Computed values

[HSE06] GeS2 (I-42d, No. 122): computed Eg = 3.8 eV; vs experiment: GeS2 (phase not stated): band gap 3.4 eV
[r²SCAN] Sc2Ga4O9 (C2/m): computed Eg = 3.4 eV